First-principles data

[GGA-PBEsol] titanium tantalum germanide TiTaGe₂ in #25, (100)-plane biaxial strain: +2%, cell clamped out of plane (remark: doubtful): energy relative to the unstrained cell = 12.89 meV/atom
[GGA-PBE] hafnium zirconium titanium oxide Hf₂ZrTiO₈ in #35, under uniaxial strain of -1% in the [100] direction: hole mass (harmonic mean over directions) = 2.090 m_e, energy relative to the unstrained cell = 1.512 meV/atom, uniaxial stress, positive in tension = -3.670 GPa
[RPBE+D3] BiSb3Te6, sheet: ionization energy = 4.82 eV
[r²SCAN] tantalum niobium vanadium nitride TaNb₃VN₅ in #8: lattice constant a = 7.593 Å, lattice constant b = 2.919 Å, lattice constant c = 9.880 Å, density = 9.241 g/cm³, mean distance to the nearest neighbour = 2.164 Å, β of the conventional cell = 107.7 °